DFT results

[vdW-DF2] Ag5Sn [Cmmm], (010) surface, 12.1 Å film: surface energy = 0.7 J/m²
[LDA] Cu5Au6Ni [Immm], (001)-oriented surface, d_slab = 6.0 Å (remark: doubtful: it includes the strain energy of another functional's geometry): surface energy = 1.9 J/m²
[HSE12s] GaNi2Sc4Ge4 [C2/m], (110)-oriented surface, d_slab = 11.4 Å (remark: doubtful: it includes the strain energy of another functional's geometry): surface energy = 1.8 J/m²
[r2SCAN+SOC] Ga2Zn2Ag7 [Imm2], (010)-oriented surface, d_slab = 17.6 Å (remark: doubtful: it includes the strain energy of another functional's geometry): surface energy = 0.9 J/m²